Conduction-band electrons in rhombohedral LaZr₃F₁₅ (R3m) was studied in HSE06 + spin-orbit coupling (remark: The electrons are so heavy that they may hop rather than move in bands, which the calculation assumes), where its thermoelectric power (TEP) at room temperature with doping of 1e+18 per cubic centimetre equals -787 μV K⁻¹, its thermoelectric power (TEP) at room temperature with doping of 1e+19 per cubic centimetre equals -589 μV K⁻¹, its thermoelectric power (TEP) at room temperature with doping of 1e+20 per cubic centimetre equals -390 μV K⁻¹ and its thermoelectric power (TEP) at room temperature with doping of 1e+21 per cubic centimetre equals -190 μV K⁻¹. Conduction-band electrons in monoclinic Ba₂BiSbO₆ was studied in HSE06 + spin-orbit coupling, where its thermoelectric power (TEP) at room temperature with doping of 1e+18 per cubic centimetre equals -438 μV K⁻¹, its thermoelectric power (TEP) at room temperature with doping of 1e+19 per cubic centimetre equals -249 μV K⁻¹, its thermoelectric power (TEP) at room temperature with doping of 1e+20 per cubic centimetre equals -112 μV K⁻¹ and its thermoelectric power (TEP) at room temperature with doping of 1e+21 per cubic centimetre equals -40 μV K⁻¹. Within HSE06 + spin-orbit coupling, holes in Au2B2SeS3 (C2) is found to have a thermoelectric power (TEP) at room temperature with doping of 1e+18 per cubic centimetre of 432 μV K⁻¹, a thermoelectric power (TEP) at room temperature with doping of 1e+19 per cubic centimetre of 240 μV K⁻¹, a thermoelectric power (TEP) at room temperature with doping of 1e+20 per cubic centimetre of 95 μV K⁻¹ and a thermoelectric power (TEP) at room temperature with doping of 1e+21 per cubic centimetre of 62 μV K⁻¹. Within HSE06 + spin-orbit coupling, electrons in BaGa2(P2O7)2 (P-1) is found to have a thermoelectric power (TEP) at room temperature with doping of 1e+18 per cubic centimetre of -409 μV K⁻¹, a thermoelectric power (TEP) at room temperature with doping of 1e+19 per cubic centimetre of -217 μV K⁻¹ and a thermoelectric power (TEP) at room temperature with doping of 1e+20 per cubic centimetre of -71 μV K⁻¹. Within HSE06 + spin-orbit coupling, p-type conduction in double perovskite Ca₂AlNbO₆ is found to have a thermoelectric power (TEP) at room temperature with doping of 1e+18 per cubic centimetre of 782 μV K⁻¹, a thermoelectric power (TEP) at room temperature with doping of 1e+19 per cubic centimetre of 584 μV K⁻¹, a thermoelectric power (TEP) at room temperature with doping of 1e+20 per cubic centimetre of 386 μV K⁻¹ and a thermoelectric power (TEP) at room temperature with doping of 1e+21 per cubic centimetre of 197 μV K⁻¹. Within r2SCAN + spin-orbit coupling, conduction-band electrons in tetragonal Ca₄Sb₂S (I4̄2d) (remark: The undoped crystal's own electrons and holes change the coefficient by 10 μV/K or more up to 10¹⁸ per cm³ at 900 K, and the second set's often at heavier doping and lower temperature too. Those values hang on the gap, and on giving electrons and holes the same relaxation time. r2SCAN usually makes a gap too narrow. HSE06 gives these bands a gap of 1.60 eV) is found to have a thermoelectric power (TEP) at room temperature with doping of 1e+18 per cubic centimetre of -575 μV K⁻¹, a thermoelectric power (TEP) at room temperature with doping of 1e+19 per cubic centimetre of -380 μV K⁻¹, a thermoelectric power (TEP) at room temperature with doping of 1e+20 per cubic centimetre of -212 μV K⁻¹ and a thermoelectric power (TEP) at room temperature with doping of 1e+21 per cubic centimetre of -110 μV K⁻¹. Conduction-band electrons in trigonal SiC (silicon carbide) (P3m1) was studied in HSE06 + spin-orbit coupling, where its thermoelectric power (TEP) at room temperature with doping of 1e+18 per cubic centimetre equals -473 μV K⁻¹, its thermoelectric power (TEP) at room temperature with doping of 1e+19 per cubic centimetre equals -279 μV K⁻¹, its thermoelectric power (TEP) at room temperature with doping of 1e+20 per cubic centimetre equals -111 μV K⁻¹ and its thermoelectric power (TEP) at room temperature with doping of 1e+21 per cubic centimetre equals -24 μV K⁻¹. Within HSE06 + spin-orbit coupling, electrons in PdAl (P213) is found to have a thermoelectric power (TEP) at room temperature with doping of 1e+18 per cubic centimetre of 13 μV K⁻¹, a thermoelectric power (TEP) at room temperature with doping of 1e+19 per cubic centimetre of 13 μV K⁻¹, a thermoelectric power (TEP) at room temperature with doping of 1e+20 per cubic centimetre of 13 μV K⁻¹ and a thermoelectric power (TEP) at room temperature with doping of 1e+21 per cubic centimetre of 12 μV K⁻¹. Within r2SCAN + spin-orbit coupling, p-type conduction in orthorhombic Ag₂SnTeS₂ (Imm2) (remark: The undoped crystal's own electrons and holes change the coefficient by 10 μV/K or more up to 10¹⁹ per cm³ at 600 K and up to 10¹⁹ at 900 K, and the second set's often at heavier doping and lower temperature too. Those values, of which some even have their sign reversed, hang on the gap, and on giving electrons and holes the same relaxation time. r2SCAN usually makes a gap too narrow. HSE06 gives these bands a gap of 0.94 eV) is found to have a thermoelectric power (TEP) at room temperature with doping of 1e+18 per cubic centimetre of 497 μV K⁻¹, a thermoelectric power (TEP) at room temperature with doping of 1e+19 per cubic centimetre of 302 μV K⁻¹, a thermoelectric power (TEP) at room temperature with doping of 1e+20 per cubic centimetre of 134 μV K⁻¹ and a thermoelectric power (TEP) at room temperature with doping of 1e+21 per cubic centimetre of 35 μV K⁻¹. Within HSE06 + spin-orbit coupling, conduction-band electrons in monoclinic Bi₂In₄S₉ (P2₁/m) is found to have a thermoelectric power (TEP) at room temperature with doping of 1e+18 per cubic centimetre of -543 μV K⁻¹, a thermoelectric power (TEP) at room temperature with doping of 1e+19 per cubic centimetre of -346 μV K⁻¹, a thermoelectric power (TEP) at room temperature with doping of 1e+20 per cubic centimetre of -159 μV K⁻¹ and a thermoelectric power (TEP) at room temperature with doping of 1e+21 per cubic centimetre of -6 μV K⁻¹. Within r2SCAN + spin-orbit coupling, electrons in Ca3Ti2O7 (Cmc21) is found to have a thermoelectric power (TEP) at room temperature with doping of 1e+18 per cubic centimetre of -582 μV K⁻¹, a thermoelectric power (TEP) at room temperature with doping of 1e+19 per cubic centimetre of -384 μV K⁻¹, a thermoelectric power (TEP) at room temperature with doping of 1e+20 per cubic centimetre of -192 μV K⁻¹ and a thermoelectric power (TEP) at room temperature with doping of 1e+21 per cubic centimetre of -38 μV K⁻¹. Within r2SCAN + spin-orbit coupling, holes in BaCl2·H2O (Pnma) is found to have a thermoelectric power (TEP) at room temperature with doping of 1e+18 per cubic centimetre of 597 μV K⁻¹, a thermoelectric power (TEP) at room temperature with doping of 1e+19 per cubic centimetre of 400 μV K⁻¹, a thermoelectric power (TEP) at room temperature with doping of 1e+20 per cubic centimetre of 216 μV K⁻¹ and a thermoelectric power (TEP) at room temperature with doping of 1e+21 per cubic centimetre of 90 μV K⁻¹. Within r2SCAN + spin-orbit coupling, p-type conduction in trigonal Ca₄V₂O₉ (P3̄c1) (remark: The holes are so heavy that they may hop rather than move in bands, which the calculation assumes) is found to have a thermoelectric power (TEP) at room temperature with doping of 1e+18 per cubic centimetre of 821 μV K⁻¹, a thermoelectric power (TEP) at room temperature with doping of 1e+19 per cubic centimetre of 623 μV K⁻¹, a thermoelectric power (TEP) at room temperature with doping of 1e+20 per cubic centimetre of 424 μV K⁻¹ and a thermoelectric power (TEP) at room temperature with doping of 1e+21 per cubic centimetre of 225 μV K⁻¹. Within r2SCAN + spin-orbit coupling, electrons in AgBiSeS (P63mc) (remark: The undoped crystal's own electrons and holes change the coefficient by 10 μV/K or more up to 10¹⁸ per cm³ at 600 K and up to 10¹⁹ at 900 K, and the second set's often at heavier doping and lower temperature too. Those values hang on the gap, and on giving electrons and holes the same relaxation time. r2SCAN usually makes a gap too narrow. HSE06 gives these bands a gap of 0.85 eV) is found to have a thermoelectric power (TEP) at room temperature with doping of 1e+18 per cubic centimetre of -346 μV K⁻¹, a thermoelectric power (TEP) at room temperature with doping of 1e+19 per cubic centimetre of -166 μV K⁻¹ and a thermoelectric power (TEP) at room temperature with doping of 1e+20 per cubic centimetre of -61 μV K⁻¹. P-type conduction in monoclinic Li₄Sr₃Ge₂N₆ (C2/m) was studied in r2SCAN + spin-orbit coupling, where its thermoelectric power (TEP) at room temperature with doping of 1e+18 per cubic centimetre equals 607 μV K⁻¹, its thermoelectric power (TEP) at room temperature with doping of 1e+19 per cubic centimetre equals 409 μV K⁻¹, its thermoelectric power (TEP) at room temperature with doping of 1e+20 per cubic centimetre equals 214 μV K⁻¹ and its thermoelectric power (TEP) at room temperature with doping of 1e+21 per cubic centimetre equals 61 μV K⁻¹. P-type conduction in γ-zirconium phosphate (Zr(H₂PO₄)(PO₄)·2H₂O) was studied in HSE06 + spin-orbit coupling (remark: The holes are so heavy that they may hop rather than move in bands, which the calculation assumes), where its thermoelectric power (TEP) at room temperature with doping of 1e+18 per cubic centimetre equals 726 μV K⁻¹, its thermoelectric power (TEP) at room temperature with doping of 1e+19 per cubic centimetre equals 528 μV K⁻¹, its thermoelectric power (TEP) at room temperature with doping of 1e+20 per cubic centimetre equals 331 μV K⁻¹ and its thermoelectric power (TEP) at room temperature with doping of 1e+21 per cubic centimetre equals 145 μV K⁻¹. Holes in Sr3Cu2Sc2O5S2 (I4/mmm) was studied in r2SCAN + spin-orbit coupling, where its thermoelectric power (TEP) at room temperature with doping of 1e+18 per cubic centimetre equals 625 μV K⁻¹, its thermoelectric power (TEP) at room temperature with doping of 1e+19 per cubic centimetre equals 427 μV K⁻¹, its thermoelectric power (TEP) at room temperature with doping of 1e+20 per cubic centimetre equals 234 μV K⁻¹ and its thermoelectric power (TEP) at room temperature with doping of 1e+21 per cubic centimetre equals 61 μV K⁻¹. Within r2SCAN + spin-orbit coupling, conduction-band electrons in tetragonal Ba₂Zn₃As₂O₂ (I4/mmm) (remark: The undoped crystal's own electrons and holes change the coefficient by 10 μV/K or more up to 10¹⁸ per cm³ at 600 K and up to 10¹⁹ at 900 K, and the second set's often at heavier doping and lower temperature too. Those values hang on the gap, and on giving electrons and holes the same relaxation time. r2SCAN usually makes a gap too narrow. HSE06 gives these bands a gap of 0.96 eV) is found to have a thermoelectric power (TEP) at room temperature with doping of 1e+18 per cubic centimetre of -373 μV K⁻¹, a thermoelectric power (TEP) at room temperature with doping of 1e+19 per cubic centimetre of -190 μV K⁻¹ and a thermoelectric power (TEP) at room temperature with doping of 1e+20 per cubic centimetre of -60 μV K⁻¹. Conduction-band electrons in P-phase copper(I) tetrathiomolybdate was studied in r2SCAN + spin-orbit coupling (remark: The undoped crystal's own electrons and holes change the coefficient by 10 μV/K or more up to 10¹⁸ per cm³ at 900 K, and the second set's often at heavier doping and lower temperature too. Those values hang on the gap, and on giving electrons and holes the same relaxation time. r2SCAN usually makes a gap too narrow. HSE06 gives these bands a gap of 1.82 eV), where its thermoelectric power (TEP) at room temperature with doping of 1e+18 per cubic centimetre equals -594 μV K⁻¹, its thermoelectric power (TEP) at room temperature with doping of 1e+19 per cubic centimetre equals -397 μV K⁻¹, its thermoelectric power (TEP) at room temperature with doping of 1e+20 per cubic centimetre equals -211 μV K⁻¹ and its thermoelectric power (TEP) at room temperature with doping of 1e+21 per cubic centimetre equals -88 μV K⁻¹. Within HSE06, p-type conduction in hexagonal DyCdGa (P6̄2m) is found to have a thermoelectric power (TEP) at room temperature with doping of 1e+18 per cubic centimetre of -11 μV K⁻¹, a thermoelectric power (TEP) at room temperature with doping of 1e+19 per cubic centimetre of -11 μV K⁻¹, a thermoelectric power (TEP) at room temperature with doping of 1e+20 per cubic centimetre of -12 μV K⁻¹ and a thermoelectric power (TEP) at room temperature with doping of 1e+21 per cubic centimetre of 20 μV K⁻¹. Within r2SCAN + spin-orbit coupling, p-type conduction in triclinic LaCuW₂O₈ (P1̄) (remark: The undoped crystal's own electrons and holes change the coefficient by 10 μV/K or more up to 10¹⁸ per cm³ at 900 K, and the second set's often at heavier doping and lower temperature too. Those values hang on the gap, and on giving electrons and holes the same relaxation time. r2SCAN usually makes a gap too narrow. HSE06 gives these bands a gap of 2.63 eV) is found to have a thermoelectric power (TEP) at room temperature with doping of 1e+18 per cubic centimetre of 687 μV K⁻¹, a thermoelectric power (TEP) at room temperature with doping of 1e+19 per cubic centimetre of 489 μV K⁻¹, a thermoelectric power (TEP) at room temperature with doping of 1e+20 per cubic centimetre of 294 μV K⁻¹ and a thermoelectric power (TEP) at room temperature with doping of 1e+21 per cubic centimetre of 116 μV K⁻¹. P-type conduction in tetragonal SrCa₂PN (P4/mmm) was studied in r2SCAN + spin-orbit coupling (remark: The undoped crystal's own electrons and holes change the coefficient by 10 μV/K or more up to 10¹⁸ per cm³ at 900 K, and the second set's often at heavier doping and lower temperature too. Those values hang on the gap, and on giving electrons and holes the same relaxation time. r2SCAN usually makes a gap too narrow. HSE06 gives these bands a gap of 1.17 eV), where its thermoelectric power (TEP) at room temperature with doping of 1e+18 per cubic centimetre equals 368 μV K⁻¹, its thermoelectric power (TEP) at room temperature with doping of 1e+19 per cubic centimetre equals 184 μV K⁻¹, its thermoelectric power (TEP) at room temperature with doping of 1e+20 per cubic centimetre equals 70 μV K⁻¹ and its thermoelectric power (TEP) at room temperature with doping of 1e+21 per cubic centimetre equals 34 μV K⁻¹. Electrons in RbAuCl4 (C2/c) was studied in r2SCAN + spin-orbit coupling (remark: The electrons are so heavy that they may hop rather than move in bands, which the calculation assumes), where its thermoelectric power (TEP) at room temperature with doping of 1e+18 per cubic centimetre equals -776 μV K⁻¹, its thermoelectric power (TEP) at room temperature with doping of 1e+19 per cubic centimetre equals -578 μV K⁻¹, its thermoelectric power (TEP) at room temperature with doping of 1e+20 per cubic centimetre equals -379 μV K⁻¹ and its thermoelectric power (TEP) at room temperature with doping of 1e+21 per cubic centimetre equals -178 μV K⁻¹. Within r2SCAN + spin-orbit coupling, electrons in ScTiSbO6 (P-31c) is found to have a thermoelectric power (TEP) at room temperature with doping of 1e+18 per cubic centimetre of -664 μV K⁻¹, a thermoelectric power (TEP) at room temperature with doping of 1e+19 per cubic centimetre of -466 μV K⁻¹, a thermoelectric power (TEP) at room temperature with doping of 1e+20 per cubic centimetre of -274 μV K⁻¹ and a thermoelectric power (TEP) at room temperature with doping of 1e+21 per cubic centimetre of -121 μV K⁻¹.